Computed values

When Bi3S4Br (C2/m) is calculated with HSE06, the calculated least direct gap is 1.42 eV.

We ran PBE on Cs3LuCl6 (R-3c) and found that its calculated least direct gap is 5.18 eV.

When NbTe2I2 (P-1) is calculated with HSE06, the calculated least direct gap is 1.19 eV.

When MnAsO4·H2O (C2/c) is calculated with r²SCAN, the calculated least direct gap is 1.87 eV.

When gold(I) iodide (P42/ncm) is calculated with HSE06, the calculated least direct gap is 2.82 eV.

When RbMgSb (P4/nmm) is calculated with HSE06, the calculated least direct gap is 1.69 eV.

We ran HSE06 on PbSbO2Cl (Cmcm) and found that its calculated least direct gap is 2.80 eV and its calculated band gap with spin-orbit coupling is 2.65 eV.

When Cs2HgAs2 (Pbcn) is calculated with HSEsol, the calculated least direct gap is 1.44 eV, the calculated band gap with spin-orbit coupling is 1.46 eV, the density is 4.75 g/cm³ and the energy above competing phases is 70 meV/atom.

When CsRb3(CN2)2 (P-3m1) is calculated with HSE06, the calculated least direct gap is 3.71 eV.

We ran r²SCAN+rVV10 on La8(CN2)11I2 (C2/m) and found that its calculated least direct gap is 2.63 eV.

When NaAlSiO4 (P-6) is calculated with r²SCAN, the calculated least direct gap is 5.90 eV.

We ran HSE06 on RbGeBr3 (R3m) and found that its calculated least direct gap is 1.26 eV.